r²SCAN+SOC predicts that the (110) surface of Zn3S2Se in Cmc21 (11.3 Å film) has an EA of 3.4 eV.